According to HSE06 ΔSCF on r2SCAN+rVV10 geometries, an Al atom (bonded to 3 C, and to O of the surface) of intact adsorbed AlMe3 on hydroxylated anatase TiO2(001) slab with 4.7 terminally bound OH per nm² of surface (adsorbed at an areal density of 0.78/nm²) (remark: its lab check passed, but had no case like this; the real surface's full reconstruction is left out; its calibration, in a metal, may not carry over; at best metastable, as a reacted form is lower) has an E_B(Al 2p3/2) (adsorbate-free surface E_vac = 0, calibrated to one experimental line) of 77.32 eV.
At the HSE06 ΔSCF on r2SCAN+rVV10 geometries level, an Al atom (in CH3AlCl; bonded to C and Cl, and to 2 N and Ga of the surface) of reacted AlMe2Cl (split into CH3AlCl (on Ga and N) and CH3 (on Ga)) on bare GaN (10-10) substrate (adsorbed at an areal density of 1.01/nm²) (remark: its lab check passed, but had no case like this; its calibration, in a metal, may not carry over; other products may be lower) shows an E_B(Al 2p3/2) (adsorbate-free surface E_vac = 0, calibrated to one experimental line) of 78.80 eV.
According to PBEsol ΔSCF on r2SCAN+rVV10 geometries, a surface Al atom (bonded to 5 O; 1.5 Å below the adsorbate-free surface's top heavy atom; one of 2 alike) beside reacted WCl6 (split into Cl5OW (with O from the slab, on Al) and Cl (on Al)) on bare α-Al2O3 (0001) substrate (adsorbed at an areal density of 0.73/nm²) (remark: its lab check passed, but had no case like this; its calibration, in a metal, may not carry over; other products may be lower) has an E_B(Al 2p3/2) (adsorbate-free surface E_vac = 0, calibrated to one experimental line) of 78.49 eV.
According to HSE06 ΔSCF on r2SCAN+rVV10 geometries, an Al atom (bonded to 2 C and Cl, and to 2 O of the surface) of intact adsorbed AlMe2Cl on hydroxyl-covered monoclinic ZrO2(-111) with a bridging OH density of 4.5 × 10¹⁴ cm⁻² (adsorbed at an areal density of 0.75/nm²) (remark: its lab check passed, but had no case like this; partly dissociated, with a bond stretched by over 18%; its calibration, in a metal, may not carry over; a bond of the surface opens) has an E_B(Al 2p3/2) (adsorbate-free surface E_vac = 0, calibrated to one experimental line) of 77.70 eV.
At the PBEsol ΔSCF on r2SCAN+rVV10 geometries level, a surface Al atom (bonded to 3 N, and to C of the adsorbate; level with the adsorbate-free surface's top heavy atom) beside intact adsorbed hexafluorobutadiene on bare AlN (10-10) substrate (adsorbed at an areal density of 1.08/nm²) (remark: its lab check passed, but had no case like this; its calibration, in a metal, may not carry over; at best metastable, as a reacted form is lower) shows an E_B(Al 2p3/2) (adsorbate-free surface E_vac = 0, calibrated to one experimental line) of 78.17 eV.
At the PBEsol ΔSCF on r2SCAN+rVV10 geometries level, a surface Al atom (bonded to 6 Al, and to B of the adsorbate; 0.3 Å above the adsorbate-free surface's top heavy atom) beside the adsorbed product of the step B2H6 → H* + B2H5* (B2H6 dissociates at its B-H bond) on bare Al(111) (coverage 0.91 per nm²) (remark: its lab check passed, but had no case like this; the product may have lower forms) shows an Al 2p3/2 binding energy (referenced to the Fermi level, calibrated to one measured line) of 72.59 eV and an Al 2p3/2 CLS relative to the substrate component of -0.06 eV.
According to PBEsol ΔSCF on r2SCAN+rVV10 geometries, an Al atom (bonded to C and 2 Cl, and to 2 O of the surface) of intact adsorbed AlMeCl2 on amorphous HfO2 bearing 6.7 OH groups per square nanometer (adsorbed at an areal density of 0.84/nm²) (remark: its lab check passed, but had no case like this; one small patch, and a learned potential made the glass; partly dissociated, with a bond stretched by over 18%; its calibration, in a metal, may not carry over) has an E_B(Al 2p3/2) (adsorbate-free surface E_vac = 0, calibrated to one experimental line) of 78.35 eV.
At the HSE06 ΔSCF on r2SCAN+rVV10 geometries level, an Al atom (bonded to 3 C, and to N of the surface) of intact adsorbed AlEt3 on Si(100)-(2×1), with one NH2 and one H on each dimer, and every NH2 on the same side of the row (coverage 0.85 per nm²) (remark: its lab check passed, but had no case like this; its calibration, in a metal, may not carry over) shows an E_B(Al 2p3/2) (adsorbate-free surface E_vac = 0, calibrated to one experimental line) of 75.98 eV.